Simulation summary

Within r2SCAN+U shifted to the HSE06 gap, CsPbNiF6 [P312] is found to have a long-wavelength refractive index of 1.60, an ion-clamped dielectric constant of 2.57, a n(589 nm) of 1.67, a long-wavelength refractive-index anisotropy of 0.075, a birefringence at 589 nm of 0.189 and an energy at which direct absorption first reaches 1 per micrometre of 1.57 eV.

Within r2SCAN+U shifted to the HSE06 gap, CeTiF6 [#71] is found to have a long-wavelength refractive index of 1.43, an ion-clamped dielectric constant of 2.05, a n(589 nm) of 1.44, a long-wavelength refractive-index anisotropy of 0.006, a birefringence at 589 nm of 0.009 and an Abbe number Vd of 40.

Within r2SCAN+U shifted to the HSE06 gap, MgFeTiO4 [P4122] is found to have a long-wavelength refractive index of 2.11, an ion-clamped dielectric constant of 4.44, a n(589 nm) of 2.22, a long-wavelength refractive-index anisotropy of 0.020, a birefringence at 589 nm of 0.047 and an energy at which direct absorption first reaches 1 per micrometre of 2.53 eV.

ordered Cs0.5Rb0.5InBr4 [#82] was studied in r2SCAN+rVV10 shifted to the HSE06 gap, where its long-wavelength refractive index equals 1.76, its ion-clamped dielectric constant equals 3.08, its n(589 nm) equals 1.80, its long-wavelength refractive-index anisotropy equals 0.010, its birefringence at 589 nm equals 0.012 and its Abbe number Vd equals 26.